monoclinic Pb₃STeSe (C2/m)
functional: r2SCAN
remark: doubtful
hole effective mass (harmonic mean over directions): 0.145 m₀

trigonal Cd₆S₅Se (P31m)
functional: r2SCAN
calculated band-gap energy: 1.5 eV